{"compound": "monoclinic KInP", "space_group": "C2/m", "method": "r2SCAN+rVV10", "energy offset between the first and second valence bands [eV]": 0.67}
{"compound": "Cs5BiO", "space_group": "Immm", "method": "r2SCAN+rVV10", "energy offset between the first and second valence bands [eV]": 0.15}
{"compound": "hexagonal AcH₂F", "space_group": "P6₃/mmc", "method": "r2SCAN meta-GGA", "energy offset between the first and second valence bands [eV]": 0.99}
{"compound": "Cs3RbAu2Bi2", "space_group": "Pm", "method": "r2SCAN+rVV10", "energy offset between the first and second valence bands [eV]": 0.59}
{"compound": "Na2PbO3", "space_group": "C2/m", "method": "r2SCAN meta-GGA", "energy offset between the first and second valence bands [eV]": 0.00}
{"compound": "monoclinic C₁₁H₁₄N₂O₄S", "space_group": "P2₁", "method": "r2SCAN+rVV10", "energy offset between the first and second valence bands [eV]": 0.00}
{"compound": "monoclinic barium zirconium trisulfide", "space_group": "C2/m", "method": "r2SCAN+rVV10", "energy offset between the first and second valence bands [eV]": 0.03}
{"compound": "Ra3Sc2UO9", "space_group": "P-3m1", "method": "r2SCAN meta-GGA", "energy offset between the first and second valence bands [eV]": 0.01}
{"compound": "Cs3KAu2Sb2", "space_group": "Pm", "method": "r2SCAN+rVV10", "energy offset between the first and second valence bands [eV]": 0.64}
{"compound": "triclinic C₉H₉Br₃", "space_group": "P1̄", "method": "r2SCAN+rVV10", "energy offset between the first and second valence bands [eV]": 0.00}
{"compound": "tetragonal Li₂AlBS₄", "space_group": "I4̄", "method": "r2SCAN meta-GGA", "energy offset between the first and second valence bands [eV]": 0.26}
{"compound": "rhombohedral lead chloroplatinate", "space_group": "R3̄m", "method": "r2SCAN+rVV10", "energy offset between the first and second valence bands [eV]": 0.10}
{"compound": "Be2PN3", "space_group": "Cmc21", "method": "r2SCAN meta-GGA", "energy offset between the first and second valence bands [eV]": 0.51}
{"compound": "Sr2Sn(OH)8", "space_group": "P21/c", "method": "r2SCAN+rVV10", "energy offset between the first and second valence bands [eV]": 0.00}
{"compound": "tetragonal AgInSiSe₄", "space_group": "I4̄", "method": "r2SCAN+rVV10", "energy offset between the first and second valence bands [eV]": 0.20}
{"compound": "triclinic Sr₂Zn₇F₁₈", "space_group": "P1̄", "method": "r2SCAN meta-GGA", "energy offset between the first and second valence bands [eV]": 0.00}
{"compound": "trigonal YBiWO₆", "space_group": "P3̄1c", "method": "r2SCAN meta-GGA", "energy offset between the first and second valence bands [eV]": 1.07}
{"compound": "DyHoMgS4", "space_group": "Imma", "method": "r2SCAN meta-GGA", "energy offset between the first and second valence bands [eV]": 0.00}
{"compound": "cubic CeTh₃O₈", "space_group": "Pm3̄m", "method": "r2SCAN meta-GGA", "energy offset between the first and second valence bands [eV]": 0.00}
{"compound": "Ag2WTe4O12", "space_group": "C2/c", "method": "r2SCAN meta-GGA", "energy offset between the first and second valence bands [eV]": 0.00}
{"compound": "monoclinic Na₂(OH)I", "space_group": "P2₁/m", "method": "r2SCAN meta-GGA", "energy offset between the first and second valence bands [eV]": 0.03}
{"compound": "rhombohedral CaLa₂ZrO₆", "space_group": "R3̄", "method": "r2SCAN meta-GGA", "energy offset between the first and second valence bands [eV]": 0.13}
{"compound": "trigonal Mg₃BiSb", "space_group": "P3m1", "method": "r2SCAN+rVV10", "energy offset between the first and second valence bands [eV]": 0.22}
{"compound": "magnesiotaaffeite-2N'2S (Mg₃BeAl₈O₁₆)", "method": "r2SCAN meta-GGA", "energy offset between the first and second valence bands [eV]": 0.00}
{"compound": "monoclinic Ba₄Ga₂O₇", "space_group": "P2₁/c", "method": "r2SCAN meta-GGA", "energy offset between the first and second valence bands [eV]": 0.00}
{"compound": "hexagonal Cs₃Al₂H₉", "space_group": "P6₃/mmc", "method": "r2SCAN meta-GGA", "energy offset between the first and second valence bands [eV]": 0.00}
{"compound": "BaMo2O5(SeO3)2", "space_group": "Cmc21", "method": "r2SCAN meta-GGA", "energy offset between the first and second valence bands [eV]": 0.00}
{"compound": "orthorhombic Cs₂BeH₄", "space_group": "Pnma", "method": "r2SCAN meta-GGA", "energy offset between the first and second valence bands [eV]": 0.00}
{"compound": "monoclinic Ga₃HfCl₇", "space_group": "Cm", "method": "r2SCAN+rVV10", "energy offset between the first and second valence bands [eV]": 0.40}
{"compound": "monoclinic Sr₃(SeO₃)₂Cl₂", "space_group": "C2", "method": "r2SCAN meta-GGA", "energy offset between the first and second valence bands [eV]": 0.63}
{"compound": "NaInSi₂O₆ clinopyroxene", "method": "r2SCAN meta-GGA", "energy offset between the first and second valence bands [eV]": 0.08}
{"compound": "tetragonal MgCdTe₂", "space_group": "P4̄m2", "method": "r2SCAN+rVV10", "energy offset between the first and second valence bands [eV]": 0.00}